DFT results

When the AlPt$_8$ (100) surface (I4/mmm, #139) (film thickness 4.1 Å) is calculated with r²SCAN, the vacuum work function is 5.20 eV. When MoN$_2$Ta$_2$W (P4mm, #99) is calculated with RPA@r²SCAN, the alloy formation enthalpy from the P4/nmm parent compounds TaMoN and TaWN is -2.368 meV per atom. When Ag9Cu3Sn4 (Pm) is calculated with GGA-PBEsol (remark: doubtful), the density of electronic states g(E) within roughly 0.4 eV on either side of the Fermi level is 0.286 states/eV per atom. We ran LDA on a Bi-on-Mo substitution (Bi$_{\mathrm{Mo}}$) in molybdic oxide-II (with 12.5% bismuth) and found that its total magnetic moment per cell is 1 Bohr magnetons. We ran GGA-PBEsol on Mg2Ag4Ga2OF13 (P1) (close pair) and found that its total magnetic moment per cell is 2 Bohr magnetons and its largest local spin magnetic moment μ$_{spin}$ is 0.463 Bohr magnetons. When the K$_4$Sb$_2$Zn (10-10) surface (R-3m, #166) (film thickness 8.6 Å) is calculated with LDA, the E$_{vac}$ − E$_{VBM}$ is 2.54 eV. When a Cu-on-Mg substitution (Cu$_{\mathrm{Mg}}$) in Mg$_2$N$_2$Sr (P4mm, #99) (with 25% copper) is calculated with HSE (remark: doubtful), the theoretical largest energy gap near the Fermi level is 1.128 eV and the theoretical HOMO-LUMO gap is 1.128 eV. We ran HISS on the (100) surface of TbAgTe2 (P-421m) (3.5 Å film) (remark: not the ground state) and found that its net magnetization is 1.50 Bohr magnetons per atom.